Calculated properties

* ordered ReS0.5Te1.5 (P-1): r2SCAN+D3(BJ)-ATM E_form -0.30 eV/atom
* Au5Ag6Zn (Immm), (001) surface, 6.0 Å film: HSE06 (remark: doubtful: it includes the strain energy of another functional's geometry) specific surface energy 0.90 J/m^2
* HfTa4Sb4 (I4/m): PBEsol E_form -0.21 eV/atom
* BaMgAg2In (I-4m2): r2SCAN average DOS within approximately ±0.2 eV of the Fermi level 0.552 states/eV per atom
* TiGeO4 (I-4m2), (100) slab, 5.6 Å thick: LDA electron affinity (EA) 4.80 eV
* TaWS3Se, point defect P_S (site 1 of 3) in a sheet, 1 out of 18: PBEsol average DOS within approximately ±0.4 eV of the Fermi level 0.445 states/eV per atom
* TaNi3 (P63/mmc), (10-10) slab, 8.8 Å thick: LDA (VWN) average DOS within approximately ±0.2 eV of the Fermi level 0.485 states/eV per atom
* La4Y6PdPt3 (P1): PET-OMat-S (machine-learned potential) bulk modulus 45 GPa
* Ta5WC6 (C2/m), point defect Ge_C (next to 4 Ta and 2 W), 1 out of 18: MACE-MPA-0 (machine-learned potential) energy of substitution 2.57 eV
* BaAlGe (P63/mmc), neutral Ba interstitial, 48-atom cell: r2SCAN maximum change in position of a host atom 0.568 Å
* YbCoO3 (Pnma), (001) slab, 10.0 Å thick: r2SCAN (remark: 4f levels left out) calculated smallest valence-to-conduction band gap at the same k-point 0.856 eV
* Ni3CuAl4 (Im-3m), point defect O_i (q = 0), 32 atoms per supercell, pure elements as reference: vdW-DF2 (remark: doubtful: it includes the strain energy of another functional's geometry) E_form -0.62 eV
* Mg3HfAu4 (P4/mmm), (110) slab, 9.1 Å thick: PBEsol specific surface energy 1.16 J/m^2
* Ge2Bi3SbTe8 (P1), point defect Ge_Te (q = 0) (site 8 of 8), 28 atoms per supercell, pure elements as reference: rVV10 E_form 1.80 eV
* triclinic CaSi2O5: r2SCAN+D3(BJ)-ATM calculated largest spacing between adjacent energy levels near the Fermi level 5.934 eV, calculated electronic gap between occupied and empty levels 5.934 eV
* HfSi2 (C2/c), Zn substituting for Si (next to 6 Hf and 2 Si), 1 in 20: HSE06 average DOS within approximately ±0.4 eV of the Fermi level 0.170 states/eV per atom
* orthorhombic magnesium germanium nitride (Pna21), point defect Ni_Ge, 1 out of 8: r2SCAN cell length a 5.512 Å, b lattice parameter 6.601 Å, unit-cell edge length c 5.174 Å, avg. dopant–NN distance (4 neighbors) 1.893 Å, relative change in mean atomic volume 0.252 %
* Al2Cu, thin (010)-oriented layer, parent-cubic {110} orientation, thickness of about 8 Å, with replacement of the outermost copper by cobalt: PBEsol (remark: doubtful) average DOS within approximately ±0.2 eV of the Fermi level 0.455 states/eV per atom
* Ca4MgAg (P4/mmm), Li substituting for Ag, 1 in 4: PET-OMat-S (machine-learned potential) energy of substitution 0.69 eV
* B5N3PAs (Imm2), point defect B_N (q = 0) (site 1 of 3), 50-atom supercell: r2SCAN average outward displacement of the defect's nearest neighbors 0.037 Å, maximum change in position of a host atom 0.112 Å
* ordered ZrSe0.5S0.5 (Imma): MACE-MPA-0 (machine-learned potential) vt (polycrystal) 2.442 km/s, Debye temperature ΘD from the average sound velocity 295.5 K
* Ti3MoN2 (C2/m): OFR2 average DOS within approximately ±0.4 eV of the Fermi level 0.587 states/eV per atom
* Fe4Ge, thin (110)-oriented layer, ~9 Å thick: PBEsol E_vac − EF 4.41 eV
* stannite Cu2CdSnS4 (I-42m), Gd substituting for Cd, 1 in 4: HSE06 (remark: doubtful) total spin magnetic moment of the cell 7.001 μ_B, maximum spin magnetic moment on a single atom 6.893 μ_B
* Sr3IrN3 (P63/m), (0001) surface, 10.5 Å film: PBEsol average DOS within approximately ±0.2 eV of the Fermi level 0.820 states/eV per atom
* Ta3Al2 (P4/mbm), (101) surface, 10.8 Å film: r2SCAN+SOC (remark: doubtful: it includes the strain energy of another functional's geometry) specific surface energy 2.78 J/m^2
* Sr2ZnSb2 (Cmc21): LDA calculated band gap 0.38 eV
* LaYMo2O8 (I-4m2): PBEsol+SOC calculated band gap 0.00 eV
* BaAg2InSe4 (I-42m), (100) slab, 10.8 Å thick: HSE06 average DOS within approximately ±0.2 eV of the Fermi level 0.389 states/eV per atom
* CdSiSbAs (I212121): r2SCAN bulk modulus 58 GPa
* RbCuFCl2 (I4/mcm): HSE06 (remark: doubtful: it includes the strain energy of another functional's geometry) E_form -1.46 eV/atom
* YSc3In2N6 (P-3m1), point defect Sc_In (q = 0), 36-atom supercell: HSE06 calculated largest spacing between adjacent energy levels near the Fermi level 1.901 eV, calculated electronic gap between occupied and empty levels 1.901 eV